DFT results

GGA-PBE run on CsCuO (space group I4/mmm, no. 139) finished: volumetric mass density = 4.60 g/cm³, energy above the convex hull of competing phases = 13 meV/atom, E_coh = 3.41 eV per atom
r²SCAN run on ZrTa2B2C (space group Cmmm) finished: volumetric mass density = 11.24 g/cm³, energy above the convex hull of competing phases = 67 meV/atom, E_coh = 7.79 eV per atom, density of states at the Fermi level = 0.19 per eV per atom
GGA-PBEsol run on Ti2Co (space group I4/mcm, no. 140) finished: volumetric mass density = 5.97 g/cm³, density of states at the Fermi level = 1.38 per eV per atom
r²SCAN run on C15 YCo2 finished: volumetric mass density = 7.44 g/cm³, E_coh = 4.61 eV per atom, density of states at the Fermi level = 1.05 per eV per atom